DFT results

Task: estimate the r2SCAN result for the (001) surface plane of WTi (space group P2₁/m) (20.5 Å thick film).
Answer: mean density of states in a window of roughly ±0.2 eV centred on EF 1.199 states/eV per atom

Q: What does revTPSS give for CdHgS2 (space group Pmn21)?
A: The calculated energy band gap is 0.40 eV.

Q: What does PBE give for a (001)-cut slab of Si₂C₃ (approx. thickness 8 Å, Ge instead of the outermost Si)?
A: The WF is 4.81 eV.

Task: estimate the r2SCAN result for InHg₂AgY₄ (space group R3̄m).
Answer: mean atomic volume 25.4 Å³ per atom